{"formula": "Ag3P2O7", "sg": "No. 74", "xc": "r2SCAN meta-GGA", "shear modulus μ [GPa]": 19, "Young's modulus E [GPa]": 53}